Computed values

At the rev-vdW-DF2 level, the band of the C-H stretch of CH2 bonded to two C (the lower in wavenumber of 2 such; one mode per cell) at the reacting site after the step Ru(chd)(CO)3 → Ru(chd)(CO)2* + CO (chd = 1,3-cyclohexadiene) on (101) surface of α-cristobalite SiO₂ with 4.9 Q³ silanols/nm² (1.6 nm² cell) (remark: not checked against measurements; the product may have lower forms) shows an infrared intensity (per cell, field normal to the surface) of 2.9 km/mol. At the r2SCAN+rVV10 level, the band of the antisymmetric N-H stretch of NH2 bonded to Hf and N (one mode per cell) at the reacting site after the step N-HfCl3* + N2H4 → N-HfCl2(NHNH2)* + HCl (earlier: HfCl4 binds at N-H and loses Cl as HCl) on (0001)-oriented β-Si₃N₄ with 6.0 NH₂ and 6.0 NH surface species per nm² (1.5 nm² cell) (remark: not checked against measurements; the product may have lower forms) shows an infrared intensity (per cell, field normal to the surface) of 5.9 km/mol. According to PBEsol, the band of the rock of CH3 bonded to C (mixed with the twist of CH2 bonded to C and S; rock of CH2 bonded to C and S; one mode per cell) at the reacting site after the step OH* + EtSH → SEt* + H2O on hydroxylated (-111)-oriented monoclinic HfO₂ surface with 2.3 × 10¹⁴ terminal and 2.3 × 10¹⁴ bridging OH per cm² (1.3 nm² cell) (remark: not checked against measurements; the product may have lower forms) has an infrared intensity (per cell, field normal to the surface) of 0.4 km/mol. According to PBEsol, the band of the bend of OH bonded to Al and In (the lower in wavenumber of 2 such; one mode per cell) at the reacting site before the step O-H* + O-AlCl2* → (O)2AlCl* + HCl (earlier: AlCl3 monomer binds at O-H and loses Cl as HCl) on OH-terminated amorphous InGaZnO₄ (6.9 OH nm⁻²) (1.2 nm² cell) (remark: not checked against measurements; one small patch, and a learned potential made the glass; other bonds also changed, which the equation doesn't show; rough, from few k-points) has an infrared intensity (per cell, summed over both in-plane directions) of 24 km/mol. According to rev-vdW-DF2, the band of the C-C stretch of CH3 bonded to C (one mode per cell) at the reacting site before the step Et* + H* → C2H6 (earlier: C2H6 dissociates at a bond to H) on uncovered (110) face of molybdenum (1.1 nm² cell) (remark: not checked against measurements) has an infrared intensity (per cell, field normal to the surface) of 0.1 km/mol. According to r2SCAN+rVV10, the band of the C-H stretch of CH3 bonded to N (the 6th highest in wavenumber of 6 such; one mode per cell) at the reacting site after the step Hf(NMe2)4 → Hf(NMe2)3* + NMe2* on clean AlN(10-10) slab (0.9 nm² cell) (remark: not checked against measurements; the product may have lower forms) has an infrared intensity (per cell, field normal to the surface) of 39 km/mol. According to rev-vdW-DF2, the band of the umbrella of CH3 bonded to C (one mode per cell) at the reacting site before the step Et* + H* → C2H6 (earlier: C2H6 dissociates at a bond to H) on uncovered (0001) face of ruthenium (1.0 nm² cell) (remark: not checked against measurements) has an infrared intensity (per cell, field normal to the surface) of 0.5 km/mol. According to PBEsol, the band of the antisymmetric Mo-O stretch of O bonded to Mo and Si (mixed with the Si-O stretch of O bonded to Mo and Si; one mode per cell) at the reacting site after the step O-H* + O-MoO2Cl* → (O)2MoO2* + HCl (earlier: MoO2Cl2 binds at O-H and loses Cl as HCl) on (OH + H)/Si(100)-(2×1) with one pair on every dimer and all pairs oriented alike along the row (1.2 nm² cell) (remark: not checked against measurements; the product may have lower forms; rough, from few k-points) has an infrared intensity (per cell, summed over both in-plane directions) of 170 km/mol. According to rev-vdW-DF2, the band of the antisymmetric deformation of CH3 bonded to N (the higher in wavenumber of 2 such; 2 modes per cell) at the reacting site before the step NMe2* + H* → HNMe2 (earlier: HNMe2 dissociates at a bond to H) on uncovered (111) face of iridium (1.0 nm² cell) (remark: not checked against measurements) has an infrared intensity (per cell, field normal to the surface) of 3.1 km/mol. At the rev-vdW-DF2 level, the band of the torsion of OH bonded to Ti (mixed with the bend of OH bonded to Ti; the higher in wavenumber of 2 such; one mode per cell) on hydroxylated anatase TiO2(001), with 4.7 terminal OH per nm² (1.3 nm² cell) (remark: not checked against measurements; the real surface's full reconstruction is left out) shows an infrared intensity (per cell, field normal to the surface) of 0.2 km/mol. At the r2SCAN+rVV10 level, the band of the antisymmetric deformation of CH3 bonded to Si (mixed with the umbrella of CH3 bonded to N; 6 modes per cell) at the reacting site after the step SiMe3(NMe2) → SiMe3* + NMe2* on uncovered (111) face of rhodium (1.0 nm² cell) (remark: not checked against measurements; the product may have lower forms) shows an infrared intensity (per cell, field normal to the surface) of 0.5 km/mol. At the PBEsol level, the band of the Hf-O stretch of O bonded to Al and Hf (mixed with the antisymmetric Al-O stretch of O bonded to three Al and Hf; Al-O stretch of O bonded to three Al and Hf; one mode per cell) at the reacting site after the step HfCl3* → HfCl2* + Cl* (earlier: HfCl4 dissociates at its bond to Cl) on pristine α-Al₂O₃(0001) (1.4 nm² cell) (remark: not checked against measurements; other bonds also changed, which the equation doesn't show; the product may have lower forms; less sure, as it couples to atoms that were held) shows an infrared intensity (per cell, field normal to the surface) of 82 km/mol. At the PBEsol level, the band of the antisymmetric deformation of CH3 bonded to Si (6 modes per cell) at the reacting site after the step O-H* + SiMe3(NMe2) → O-SiMe3* + HNMe2 on hydroxylated h-La₂O₃(0001) (10.0 OH nm⁻²) (1.2 nm² cell) (remark: not checked against measurements; one of several forms of this termination; the product may have lower forms) shows an infrared intensity (per cell, field normal to the surface) of 5.6 km/mol. At the PBEsol level, the band of the antisymmetric N-C stretch of CH3 bonded to N (3 modes per cell) at the reacting site after the step Ge-H* + Hf(NMe2)4 → Ge-Hf(NMe2)3* + HNMe2 on (111) face of germanium with one hydrogen atom chemisorbed on each outermost atom (1.2 nm² cell) (remark: not checked against measurements; the product may have lower forms) shows an infrared intensity (per cell, field normal to the surface) of 4.8 km/mol. At the rev-vdW-DF2 level, the band of the antisymmetric deformation of CH3 bonded to Si (mixed with the antisymmetric deformation of CH3 bonded to Al; 4 modes per cell) at the reacting site after the step SiMe3* → SiMe2* + Me* (earlier: SiMe3(NMe2) dissociates at its bond to NMe2) on uncovered (111) face of aluminum (1.1 nm² cell) (remark: not checked against measurements; the product may have lower forms) shows an infrared intensity (per cell, field normal to the surface) of 1.5 km/mol.